Simulation summary

crystal, space group, system, method, remark, result
Sc2InAlC, P4/mmm, -, WC, doubtful: it includes the strain energy of another functional's geometry, E_form -0.5 eV/atom
Ti3WRu2, -, "(110) slab, around 9 angstroms thick, outermost ruthenium swapped out for cobalt", vdW-DF-cx, doubtful, total magnetic moment per atom 0.0 μB/atom
Ga2AlN3, Cc, "phosphorus-for-nitrogen substitution (site 2 of 3), 1/24 substitution", hybrid DFT (HSE06), -, substitution energy E_sub 2.8 eV
HfZrMo, I4mm, "(100) facet, 5.0 Å thick layer", hybrid DFT (HSE06), -, theoretical band gap Eg 0.0 eV
Ta3W5C3N5, Pm, "neutral carbon vacancy defect (next to 3 Ta and 2 W), 32-atom simulation cell", TM, -, density of states within about 0.4 eV of the Fermi energy 0.397 states/eV per atom
MgLa2Ir3Ge4, C222, "lead-for-germanium substitution (site 1 of 3), 1/12 substitution", SevenNet-0 (machine-learned potential), -, substitution energy E_sub 1.4 eV
In2S3, Cm, "isolated sheet, 2 layers thick", rVV10, doubtful, conduction band minimum below the vacuum level 5.4 eV
Fe3Co2Pt4Ni, Pmm2, "(110) facet, 6.4 Å thick layer", DFT (r2SCAN), -, E_surf 1.9 J/m^2
Pd8AuIn2, C2/m, "(110) surface, 7.7 Å film", SG4, -, E_vac − EF 4.5 eV
Sc3PdO, -, "(100) slab, roughly 9 angstroms thick, using the ordered phase's crystallographic axes, outermost scandium atoms replaced by indium", DFT (PBEsol), -, E_vac − EF 3.9 eV
Zr5MoRh4, P4/mmm, -, hybrid DFT (HSE06), -, density of states within about 0.2 eV of the Fermi energy 0.634 states/eV per atom
Ba8CuGa2, C2/m, "(001) surface, 15.0 Å film", DFT (r2SCAN), -, E_surf 0.4 J/m^2
Ca3Ag2F8, P2/m, "(100) facet, 6.7 Å thick layer", DFT (PBEsol), -, theoretical minimum direct energy gap 2.138 eV
Cd2Zn3Se2Te3, Cm, "chlorine-for-selenium substitution (next to 3 Cd and 1 Zn), doped with 25% chlorine", vdW-DF, -, theoretical largest gap near EF 0.847 eV; theoretical gap between the highest occupied and lowest unoccupied levels 0.000 eV
kullerudite (NiSe2), -, "(100) facet, 7.3 Å thick layer", r²SCAN+rVV10, -, E_vac − EF 5.1 eV
Sc2AlN3, Pmmn, "In substituting for Sc (site 2 of 2), 1 in 16", DFT (PBEsol), -, substitution energy E_sub 4.9 eV
La2AgAl7, P4mm, "neutral silver vacancy defect, 40-atom supercell, referenced to the pure elements", PET-OMAD-S (machine-learned potential), -, formation energy E_f 1.0 eV
CrSeI, P21/m, "sheet, 1 layer", DFT (LDA), -, maximum site-projected spin moment 3.401 μ_B
Fe3PtNi12, Pmmm, "neutral nickel-on-iron antisite defect (site 1 of 2), 32-atom supercell, referenced to the pure elements", DFT (PBEsol), -, formation energy E_f 0.3 eV
Cu2HgGeS3Se, Cm, -, HISS, -, theoretical minimum direct energy gap 1.469 eV; orientationally averaged effective hole mass (harmonic average) 0.373 mₑ
Ge6TeSe5, Cm, -, PET-MAD-S 1.6 (machine-learned potential), doubtful: it relaxed to a cell whose proportions differ from the given one's by over 8%, E_form -0.1 eV/atom
FrBrCl3, P1, -, DFT (r2SCAN), -, a-axis length 5.594 angstrom; unit cell dimension b 7.407 angstrom; c lattice constant 9.533 angstrom
Ba2Bi, I4/mmm, -, rev-vdW-DF2, -, density of states within about 0.4 eV of the Fermi energy 0.640 states/eV per atom
Y2PdAuAl4, Amm2, "(010) facet, 6.5 Å thick layer", DFT (r2SCAN), -, E_vac − EF 4.1 eV